First-principles data

| formula | symmetry | case | theory | calculated energy band gap [eV] |
|---|---|---|---|---|
| Pb$_{5}$S$_{3}$SeTe | R3m | (11$\bar{2}$0) face, 8.6 Å thick film | HSEsol | 1.67 |